Task: estimate the r2SCAN result for the neutral molybdenum vacancy (site 2 of 2) in trigonal ordered W₀.₂₅Mo₀.₇₅N (P3̄m1) (32-atom supercell, referenced to the pure elements) (remark: doubtful: it includes the strain energy of another functional's geometry).
Answer: defect formation enthalpy ΔH_f 0.00 eV

Q: What does HSE03 give for a wurtzite beryllium selenide(112̄0) slab (7.3 Å slab)?
A: The electron affinity is 2.77 eV.